Within r²SCAN+U, Zn4V2O9 (No. 4) is found to have a formation energy from the elements of -2.03 eV/atom.
Within r2SCAN, Nd2MnGa6 (Fm-3m) is found to have a formation energy from the elements of -0.62 eV/atom.